Calculated properties

Ca2CdO3 [Fddd] / r2SCAN+rVV10 / crystallographic density D_x 4.99 g/cc / signed distance to the hull of all other phases (positive above) 0 meV atom⁻¹ / atomisation energy per atom 5.02 eV atom⁻¹
BeHgSe2 [I-42d, tetragonal] / r2SCAN meta-GGA / crystallographic density D_x 6.82 g/cc / signed distance to the hull of all other phases (positive above) 30 meV atom⁻¹ / atomisation energy per atom 2.90 eV atom⁻¹
InN6Re3 [P63/mcm, hexagonal] / r2SCAN meta-GGA / crystallographic density D_x 10.65 g/cc / atomisation energy per atom 5.53 eV atom⁻¹
La3Sb2Sr [P4/nmm, tetragonal] / r2SCAN+rVV10 / crystallographic density D_x 6.18 g/cc / signed distance to the hull of all other phases (positive above) 14 meV atom⁻¹ / atomisation energy per atom 4.45 eV atom⁻¹ / total density of states (TDOS) at E_F 0.82 per eV per atom
HfMg2N8TiZr4 [I4/mmm, tetragonal] / r2SCAN meta-GGA / crystallographic density D_x 6.90 g/cc / signed distance to the hull of all other phases (positive above) 29 meV atom⁻¹ / atomisation energy per atom 6.51 eV atom⁻¹ / total density of states (TDOS) at E_F 0.18 per eV per atom
AlCd15PTe31Zn16 [P1, triclinic] / HSEsol / crystallographic density D_x 5.76 g/cc / signed distance to the hull of all other phases (positive above) 23 meV atom⁻¹
S8V7 [P-1, triclinic] / r2SCAN meta-GGA / crystallographic density D_x 4.14 g/cc / signed distance to the hull of all other phases (positive above) 49 meV atom⁻¹ / atomisation energy per atom 5.02 eV atom⁻¹ [observed: S8V7 (eliopoulosite, P3221): density 4.545 g/cm³ (single crystal, from empirical formula with minor Ni, Fe, Co, Mo, X-ray density)]
Mo4O7 [P-1, triclinic] / r2SCAN meta-GGA / crystallographic density D_x 6.95 g/cc / signed distance to the hull of all other phases (positive above) 0 meV atom⁻¹ / atomisation energy per atom 5.87 eV atom⁻¹ / total density of states (TDOS) at E_F 0.04 per eV per atom
B2CoCr2 [Cmmm, orthorhombic] / r2SCAN meta-GGA / crystallographic density D_x 6.78 g/cc / signed distance to the hull of all other phases (positive above) 39 meV atom⁻¹ / atomisation energy per atom 5.12 eV atom⁻¹ / total density of states (TDOS) at E_F 0.43 per eV per atom
Cs2InPt2 [P-3m1, trigonal] / r2SCAN+rVV10 / crystallographic density D_x 6.00 g/cc / signed distance to the hull of all other phases (positive above) 4 meV atom⁻¹ / atomisation energy per atom 3.60 eV atom⁻¹ / total density of states (TDOS) at E_F 0.47 per eV per atom
grossite (calcium dialuminate) / r2SCAN meta-GGA / crystallographic density D_x 2.90 g/cc / signed distance to the hull of all other phases (positive above) 3 meV atom⁻¹ / atomisation energy per atom 6.34 eV atom⁻¹ [observed: density 2.91 g/cm³ (monoclinic)]
BiCa2O6Ta [R3, rhombohedral] / r2SCAN meta-GGA / crystallographic density D_x 6.66 g/cc / signed distance to the hull of all other phases (positive above) 16 meV atom⁻¹ / atomisation energy per atom 5.96 eV atom⁻¹
Re23Sc9Zr4 [P31m, trigonal] / r2SCAN meta-GGA / crystallographic density D_x 13.37 g/cc / signed distance to the hull of all other phases (positive above) 16 meV atom⁻¹ / atomisation energy per atom 6.82 eV atom⁻¹ / total density of states (TDOS) at E_F 0.60 per eV per atom
Li2S16Si4V7 [P1, triclinic] / r2SCAN+rVV10 / crystallographic density D_x 3.17 g/cc / signed distance to the hull of all other phases (positive above) 31 meV atom⁻¹ / atomisation energy per atom 4.78 eV atom⁻¹
O32Sc16SrZn7 [P-43m, cubic] / r2SCANh / crystallographic density D_x 4.36 g/cc / signed distance to the hull of all other phases (positive above) 42 meV atom⁻¹
Cu2Se2SnTe2Zn [C2, monoclinic] / r2SCAN+rVV10 / crystallographic density D_x 5.92 g/cc / signed distance to the hull of all other phases (positive above) 36 meV atom⁻¹ / atomisation energy per atom 3.32 eV atom⁻¹
TaSe3 [P21/m] / r2SCAN+rVV10 / crystallographic density D_x 7.94 g/cc / signed distance to the hull of all other phases (positive above) -52 meV atom⁻¹ / atomisation energy per atom 4.87 eV atom⁻¹ / total density of states (TDOS) at E_F 0.15 per eV per atom
Na3O6Sr2Ta [Fddd, orthorhombic] / r2SCAN meta-GGA / crystallographic density D_x 5.26 g/cc / signed distance to the hull of all other phases (positive above) 19 meV atom⁻¹ / atomisation energy per atom 5.31 eV atom⁻¹
CuN3Si2 [Cmc21, orthorhombic] / r2SCAN+rVV10 / crystallographic density D_x 4.56 g/cc / signed distance to the hull of all other phases (positive above) 126 meV atom⁻¹ / atomisation energy per atom 5.61 eV atom⁻¹
NPtRe2 [P-6m2, hexagonal] / r2SCAN meta-GGA / crystallographic density D_x 19.49 g/cc / signed distance to the hull of all other phases (positive above) 323 meV atom⁻¹ / atomisation energy per atom 6.25 eV atom⁻¹ / total density of states (TDOS) at E_F 0.80 per eV per atom
Ag3NaO24Ru2S6 [C2/m, monoclinic] / r2SCAN meta-GGA / crystallographic density D_x 4.00 g/cc / atomisation energy per atom 4.24 eV atom⁻¹
Bi15Ni27S16 [P1, triclinic] / r2SCAN meta-GGA / crystallographic density D_x 8.47 g/cc / signed distance to the hull of all other phases (positive above) 27 meV atom⁻¹ / atomisation energy per atom 3.85 eV atom⁻¹ / total density of states (TDOS) at E_F 0.35 per eV per atom
AgHg2AuSiSeS4 [P21] / r2SCAN meta-GGA / crystallographic density D_x 6.45 g/cc / atomisation energy per atom 2.93 eV atom⁻¹
La4Nb6O19 [I222, orthorhombic] / r2SCAN meta-GGA / crystallographic density D_x 6.27 g/cc / atomisation energy per atom 6.96 eV atom⁻¹
Ir3Ni2Pt3 [P4/nmm, tetragonal] / r2SCAN meta-GGA / crystallographic density D_x 19.24 g/cc / signed distance to the hull of all other phases (positive above) 18 meV atom⁻¹ / atomisation energy per atom 6.03 eV atom⁻¹ / total density of states (TDOS) at E_F 0.93 per eV per atom
NbS4Tl3 [Pnma, orthorhombic] / r2SCAN+rVV10 / crystallographic density D_x 6.03 g/cc / signed distance to the hull of all other phases (positive above) 10 meV atom⁻¹ / atomisation energy per atom 4.03 eV atom⁻¹
Ca5F6NO5WY [P1, triclinic] / r2SCAN+rVV10 / crystallographic density D_x 4.36 g/cc / signed distance to the hull of all other phases (positive above) 65 meV atom⁻¹ / atomisation energy per atom 6.05 eV atom⁻¹
B4Co4La6LiNaZn2 [P4mm, tetragonal] / r2SCAN+rVV10 / crystallographic density D_x 5.75 g/cc / signed distance to the hull of all other phases (positive above) 17 meV atom⁻¹ / atomisation energy per atom 4.57 eV atom⁻¹ / total density of states (TDOS) at E_F 0.58 per eV per atom
BaCa2Ru4Si4 [I4mm, tetragonal] / r2SCAN meta-GGA / crystallographic density D_x 5.40 g/cc / signed distance to the hull of all other phases (positive above) 18 meV atom⁻¹ / atomisation energy per atom 5.26 eV atom⁻¹ / total density of states (TDOS) at E_F 0.37 per eV per atom
As4LaRh6 [P-6m2, hexagonal] / r2SCAN meta-GGA / crystallographic density D_x 10.01 g/cc / signed distance to the hull of all other phases (positive above) 17 meV atom⁻¹ / atomisation energy per atom 5.12 eV atom⁻¹ / total density of states (TDOS) at E_F 0.51 per eV per atom
CuMg3S5Y [P3m1, trigonal] / r2SCAN meta-GGA / crystallographic density D_x 3.38 g/cc / signed distance to the hull of all other phases (positive above) 64 meV atom⁻¹ / atomisation energy per atom 4.38 eV atom⁻¹
HfLi17MnO36Ta17 [Cm, monoclinic] / r2SCAN meta-GGA / crystallographic density D_x 9.62 g/cc / signed distance to the hull of all other phases (positive above) 41 meV atom⁻¹ / atomisation energy per atom 6.36 eV atom⁻¹